amorphous SiO2 film surface with an areal OH density of 4.1/nm², reaction O-H* + Hf(OiPr)4 → O-Hf(OiPr)3* + iPrOH (Hf(OiPr)4 = tetraisopropoxohafnium) at a full inhibitor layer of (dimethylamino)trimethylsilane (bound by SiMe3(NMe2) + H* → SiC3H9* + C2H7N; 2.8 per nm²), 1.45 nm² periodic slab model by r2SCAN+rVV10 (remark: one patch of a glass that a learned potential made; the slab has a lower form) → min of the two reacting H-O distances at the TS 1.18 angstrom, TS H···O distance, longer reacting contact 1.20 angstrom, min of the two reacting Hf-O distances at the TS 2.13 angstrom, TS Hf···O distance, longer reacting contact 2.58 angstrom
amorphous In-Ga-Zn oxide (In:Ga:Zn = 2:3:1), O atom (bonded to 3 Ga at 1.84 to 2.11 Å), defect-free, quenched sample 1 by r2SCAN with semicore states (remark: such values missed their lab check; a learned potential made the glass) → nuclear quadrupole coupling constant C_Q of ¹⁷O 4.32 MHz
AlH(acac) on Co(0001), acac: acetylacetonate by rev-vdW-DF2 (remark: this method missed its lab check) → formation energy ΔEf with respect to solid aluminum and gaseous CH4, H2O and H2 1.96 eV
amorphous InGaZnO4 (a-InGaZnO4), O atom (bonded to 3 In and 1 Ga; 3.11 Å from the defect) at interstitial H (charge +1; as a hydroxyl; nearest metals In at 2.4 Å, In at 2.6 Å, Ga at 2.9 Å, In at 3.0 Å and Ga at 3.1 Å) by r2SCAN (remark: not checked against measurements; a learned potential made the glass; without the cell's charged background, about 0.2 eV higher per unit of positive charge; with the core hole its sign may differ) → initial-state oxygen 1s core-electron binding energy minus its mean value in the film without defects 0.26 eV, initial-state O 1s core-level shift (CLS) from the same atom's binding energy in the pristine structure 0.01 eV
isolated neutral W–Ir diatomic system, unrestricted formalism, lowest electronic state obtained by scalar-relativistic r2SCAN → ⟨S²⟩(R = 1.6 Å) 3.77, ⟨S²⟩(R = 1.8 Å) 3.78, ⟨S²⟩(R = 2 Å) 3.79
fully oxygen-covered TiN(111), with the O adatoms extending the N sublattice and a third of them carrying H, C atom (in C4H8O; bonded to 2 H and 2 C; one of 2 alike) of reacted butanal (turned into C4H9O2 (with OH from the slab, on Ti)), at a coverage of 1.08/nm² by r2SCAN ΔSCF on r2SCAN+rVV10 geometries (remark: not checked against measurements; an idealized termination; other products may be lower; the hole is probably overscreened in this small cell) → core-level C 1s binding-energy shift (relative to C bonded to 2 H and 2 C in gaseous butanal, 1.52 and 1.52 Å from its heavy neighbours, after adding the adsorbate-free surface's work function) -2.37 eV, final-state (screening) part of the C 1s shift (relative to C bonded to 2 H and 2 C in gaseous butanal, 1.52 and 1.52 Å from its heavy neighbours, after adding the adsorbate-free surface's work function) -1.51 eV
hydroxylated monoclinic ZrO2(-111), with 4.5 bridging OH per nm², reaction O-H* + Hf(NMe2)4 → O-Hf(NMe2)3* + HNMe2 (Hf(NMe2)4 = tetrakis(dimethylamido)hafnium) at a full inhibitor layer of (dimethylamino)trimethylsilane (bound by SiMe3(NMe2) + H* → SiC3H9* + C2H7N; 3.0 per nm²), 1.33 nm² cell by rev-vdW-DF2//r2SCAN+rVV10 (remark: not checked against measurements; from a constrained structure, not a true saddle) → energy of the transition state with respect to the separated reactants 3.48 eV, transition-state energy relative to the adsorbed state 4.10 eV, shift of the transition-state energy by the inhibitor, inhibited less uninhibited surface, each at its best site 5.36 eV
interstitial H in a stack of monoclinic HfO2(010) between Mo(110) electrodes with 5.6 more O per nm², 3.3 Å inside the electrode from interface 1, 9.4×10¹³ per cm² by LAK (remark: one site in one model; not checked against measurements) → defect formation energy for electrons exchanged with the electrode Fermi level, with respect to H2 molecules 0.49 eV
4H-SiC (P6_3mc), B at an interstitial site (B_i), 4H polytype, charge +3, C3v symmetry, local vibrational mode: the 2nd highest of 2, 2-fold degenerate, in a phonon gap by HSE06 at r2SCAN's lattice (remark: its lab check passed, but had no case like this) → ω_harm 658 cm-1
t-phase ZrO2 (P42/nmc) with 12.5% Gd (cation-site basis) and 3.12% compensating O vacancies (O-site basis), in-plane lattice fixed to the polar phase's (111) plane at +2% biaxial strain, most stable orientation of this phase, one Zr28Gd4O62 special quasirandom structure by r2SCAN+rVV10 (remark: the tetragonal cell is distorted, and is tetragonal only on average) → mean Gd charge state from Bader partitioning, positive for electron loss 2.23 e, mean Zr charge state from Bader partitioning, positive for electron loss 2.69 e, mean O charge state from Bader partitioning, positive for electron loss -1.36 e
amorphous In-Ga oxide (In:Ga = 1:1), Ga atom (neighbours O at 1.84, 1.95, 2.02 and 2.06 Å; nearest metal Ga at 2.73 Å; 1.74 Å from the defect) with the most spin in its sphere at an O vacancy (charge +1; the missing O was bonded to 1 In and 2 Ga; nearest metals Ga at 1.7 Å, Ga at 1.8 Å, In at 2.5 Å, In at 3.5 Å and In at 3.8 Å) by HSE06 on r2SCAN geometries (remark: a learned potential made the glass; this form is never the stable one in HSE06) → atomic s spin population ρs in the PAW sphere 0.074 electrons, p-orbital spin population in the atom's PAW sphere 0.087 electrons, on-site d spin population (PAW sphere) 0.011 electrons
amorphous mixed oxide of indium, gallium and zinc in the atomic proportions 3:2:1, O atom (bonded to 2 In and 1 Ga; 3.81 Å from the defect) at interstitial H (charge +1; as a hydroxyl; nearest metals Ga at 2.4 Å, Ga at 2.7 Å, In at 2.8 Å, Ga at 3.1 Å and Ga at 3.4 Å) by LAK on r2SCAN geometries (remark: such values missed their lab check; a learned potential made the glass) → nuclear quadrupole coupling constant C_Q of ¹⁷O 4.90 MHz
C6H6(ad) → cyclo-CCHCHCHCHCH(ad) + H(ad) on rhodium (211) by harmonic transition-state theory on RPBE//rev-vdW-DF2 → log10 k_fwd (s⁻¹) at 200 °C 1.3, log10 k_fwd (s⁻¹) at 300 °C 3.5, log10 k_fwd (s⁻¹) at 400 °C 5.0, base-10 logarithm of the per-site reverse rate constant in s⁻¹ at 300 °C and unit coverages 7.2, log10 of the reactive sticking probability at 300 °C -5.4
Pt(110)/wz-Al0.67Sc0.33N(0001)/Pt(110) heterostructure under short-circuit conditions, 8-cation-layer monodomain film, zigzag-chain ordering of the minority cation, abrupt interfaces, face-centered cubic platinum strained to match by r2SCAN+rVV10 (remark: this method missed its lab check; the electrode is strained by up to 6.5%; includes any change in the interface's bonding) → change in electron Schottky barrier height on polarization reversal (P away from minus toward the electrode) 0.16 eV, ΔφBn on switching P from pointing toward the electrode to pointing away from it, scaled to the thick-film limit 0.16 eV, effective screening length of the electrodes 0.007 angstrom
acetic acid adsorbed on hydroxylated bixbyite In2O3(111), with 3.4 bridging OH per nm², not dissociated, surface concentration 0.56E14 cm-2 by HSE06-D3//r2SCAN+rVV10 (remark: not checked against measurements; at best metastable, as a reacted form is lower in r2SCAN+rVV10) → adsorbate binding energy Eb (more negative = stronger binding) -1.07 eV
Mo(110) clean surface, reaction F* + BF2* → BF3 (ligand's removal by a reducing agent's fragment; following BF3 → BF2* + F*; the grafted B is bonded to two Mo of the surface), 1.12 nm² simulation cell by transition-state theory on RPBE//r2SCAN+rVV10 (remark: not checked against measurements; the products lie above the transition state) → log k (base 10, s⁻¹), 100 °C 7.1, log k (base 10, s⁻¹), 200 °C 8.2, log k (base 10, s⁻¹), 300 °C 8.9, log k (base 10, s⁻¹), 400 °C 9.3
Si, substitutional Au paired with O at an interstitial site (Au_Si–O_i), charge -1, Cs symmetry, local vibrational mode: the highest of 2, an asymmetric Si-O-Si stretch by HSE06 at r2SCAN's lattice → harmonic mode frequency ω (64-site supercell, Brillouin zone sampled at one point) 1104 cm-1
Ni4B3 (nickel boride) (C2/c), r²SCAN geometry, b < a < c setting by HSE06 + Boltzmann transport with a constant mean free path (remark: the same calculation in r2SCAN missed its lab check; a component's sign depends on the scattering that is assumed) → direction-averaged ordinary low-field Hall coefficient RH at 295 K (negative for electrons) 1.18 ×10⁻¹⁰ m³/C
amorphous In-Ga-Zn oxide (In:Ga:Zn = 1:3:6), Zn atom (bonded to 5 O; 3.40 Å from the defect) at interstitial H (charge -1; as H on metal; nearest metals Zn at 1.6 Å, Zn at 1.7 Å, Ga at 2.3 Å, Zn at 2.9 Å and Zn at 3.0 Å) by HSE06 on r2SCAN geometries (remark: such values missed their lab check; a learned potential made the glass; usually not the lowest form at this charge) → ⁶⁷Zn quadrupole coupling constant (C_Q) 8.1 MHz
amorphous mixed oxide of indium, gallium and zinc in the atomic proportions 2:2:1, Zn atom (bonded to 5 O at 1.98 to 2.27 Å), quenched structure 4, no defects by r2SCAN (remark: such values missed their lab check; a learned potential made the glass) → ⁶⁷Zn quadrupole coupling constant (C_Q) -16.7 MHz, ηQ 0.49
amorphous Ga-Zn-O with Ga:Zn = 1:5, Zn atom (neighbours O at 1.94, 2.10 and 2.13 Å; H at 1.68 Å; nearest metal Zn at 2.71 Å; 1.68 Å from the defect) at interstitial H (charge -1; as H on metal; nearest metals Zn at 1.7 Å, Zn at 2.0 Å, Zn at 2.2 Å, Zn at 3.0 Å and Ga at 3.2 Å) by LAK on r2SCAN geometries (remark: such values missed their lab check; a learned potential made the glass; usually not the lowest form at this charge) → ⁶⁷Zn quadrupole coupling constant (C_Q) 25.0 MHz, ηQ 0.43
3R-MoS2 (R3m), Ti on the Mo site (TiMo) by r2SCAN+rVV10 (remark: the spin is unsure) → unpaired-spin count for q = -1 1, unpaired-spin count for q = -2 0.0, local magnetic moment on the Ti atom in charge state -1, within its PAW sphere 0.11 Bohr magnetons
β-Si3N4(0001) with 6.0 NH2 and 6.0 NH per nm², C atom (in C10H24N3W; bonded to 3 H and N; one of 2 alike) of the adsorbed product of the step N-H* + W(NtBu)2(NMe2)2 → N-W(NtBu)2(NMe2)* + HNMe2, coverage 0.67 per nm² by PBEsol ΔSCF on r2SCAN+rVV10 geometries (remark: its lab check passed, but had no case like this; the product may have lower forms) → C 1s core ionization energy (relative to the vacuum level of the surface with no adsorbate, calibrated using one experimental peak) 289.82 eV
H2O adsorbed on AlN(0001), with OH on three in four of the top Al atoms and H2O on the rest, not dissociated, surface concentration 1.00E14 cm-2 by HSE06-D3//r2SCAN+rVV10 (remark: not checked against measurements; the slab has an unscreened polarization field; the surface is metastable, as it has a lower form) → adsorbate binding energy Eb (more negative = stronger binding) -0.79 eV